DFT results

When a C atom (in C3H6O2; bonded to 2 H and 2 C) of reacted EtCOOH (turned into C4H9O2 (with CH3 from the slab, on Si)) on a-SiO2 (4.1 Si-CH3/nm²) (coverage 0.69 per nm²) is calculated with HSE06 ΔSCF on r2SCAN+rVV10 geometries (remark: not checked against measurements; one small patch, and a learned potential made the glass; other products may be lower), the core-level C 1s binding-energy shift (relative to C bonded to 2 H and 2 C in gaseous EtCOOH) is -1.48 eV.